1. Ag₆RuCl₁₂ (R3̄, no. 148): DFT (r2SCAN) Curie Weiss temperature -13 K
2. ScMn4Ga8 (I4/mmm): DFT (r2SCAN) Curie Weiss temperature -778 K
3. Zr₂TiSn (P4/mmm, no. 123): DFT (r2SCAN) (remark: With all its spins parallel, the crystal lies 36 meV per spin above this order in r2SCAN, which is far less than in the model. So its spins don't follow the model, and none of these values can be relied on) Curie Weiss temperature -564 K
4. tetragonal cobalt(II) selenide: DFT (r2SCAN) Curie Weiss temperature -399 K
5. KMn₃AlO₈ (Cm, no. 8): r2SCAN+U Curie Weiss temperature 18 K, fastest magnon speed 2.3 km/s
6. ScTiNb (P4/nmm): DFT (r2SCAN) (remark: The state that began with all its spins parallel has moments of quite other sizes, and lies 28 meV per spin above this order in r2SCAN, which is far less than in the model. So its spins don't follow the model, and none of these values can be relied on) Curie Weiss temperature 17 K
7. Co₂PdTe₃ (P2₁/m, no. 11): DFT (r2SCAN) Curie Weiss temperature 57 K
8. K3LiIr2O9 (P63/mmc): DFT (r2SCAN) (remark: With all its spins parallel, the crystal lies 34 meV per spin above this order in r2SCAN, which is far more than in the model. So its spins don't follow the model, and none of these values can be relied on) Curie Weiss temperature -29 K
9. CoMn4O8 (R-3m): DFT (r2SCAN) Curie Weiss temperature -209 K
10. Zr₃CoIr₂Al₃ (P6̄2m, no. 189): DFT (r2SCAN) Curie Weiss temperature -45 K
11. EuSnS₂ (P2₁/c, no. 14): r2SCAN+U Curie Weiss temperature 7.2 K
12. Fe₂Cl₃F (C2/m, no. 12): r2SCAN+U+rVV10 Curie Weiss temperature 8.4 K, slowest magnon speed 0.30 km/s
13. Zr₂Mn₂In (Cmmm, no. 65): DFT (r2SCAN) Curie Weiss temperature 9.9 K
14. CaCu₆O₈ (Fm3̄m, no. 225): DFT (r2SCAN) Curie Weiss temperature 35 K
15. Y₂CoZnC (P4/mmm, no. 123): DFT (r2SCAN) (remark: The state that began with all its spins parallel has lost its moments, and lies 50 meV per spin above this order in r2SCAN, which is far less than parallel spins do in the model. So its spins don't follow the model, and none of these values can be relied on) Curie Weiss temperature -309 K
16. Mn₂SiB₂ (Cmmm, no. 65): DFT (r2SCAN) Curie Weiss temperature -44 K, slowest magnon speed 50 km/s